DFT results

| crystal | symmetry | theory | magnetic moment [μB/atom] |
|---|---|---|---|
| Ba₃Ge₄ | P4₂/mnm | DFT-PBEsol | 0.0 |
| InI | Cmcm | r2SCAN+rVV10 | 0.0 |
| TlAgZn₁₄S₁₆ | P3m1 | r2SCANh | 0.0 |
| YbNiGe | Pnma | DFT-r2SCAN | 0.0 |